Computed values

crystal, space group, theory, mean electron effective mass [m_e]
actinium magnesium rhenium oxide AcMgReO₆, "P312, trigonal", r2SCAN, 1.30